First-principles data

r²SCAN+rVV10 run on atomic N adsorbed on AlN(10-10), with one OH on each top Al and one H on each top N, coverage 1.08 per nm² (remark: the surface is metastable, as it has a lower form; a bond of the surface opens) finished: shortest N-Al bond length between adsorbate and surface = 1.92 Å, d(N_ads–N_surf), shortest = 1.39 Å
rev-vdW-DF2 run on HMe-amd adsorbed on Al/Cu-terminated θ-CuAl2(101), HMe-amd: N,N'-dimethylacetamidine finished: minimum adsorbate–surface N–Al distance = 1.97 Å, longest carbon-nitrogen bond length in the adsorbate = 1.47 Å, carbon–carbon bond length in the adsorbate = 1.50 Å
r²SCAN+rVV10 run on HNMe2 adsorbed on chlorinated α-Al2O3(0001), with 5.1 terminal Cl and 5.1 bridging OH per nm², coverage 0.73 per nm², intact (remark: distant slab atoms move, so it may depend on the cell's size; at best metastable, as a reacted form is lower in r2SCAN+rVV10) finished: shortest N-Al bond length between adsorbate and surface = 2.06 Å, largest Δd(C-N) on adsorption = 0.038 Å, largest Δd(C-H) on adsorption = -0.014 Å, largest Δd(N-H) on adsorption = 0.010 Å
RPBE run on N2H4 adsorbed on bare Al(111), coverage 0.91 per nm², intact finished: shortest N-Al bond length between adsorbate and surface = 2.16 Å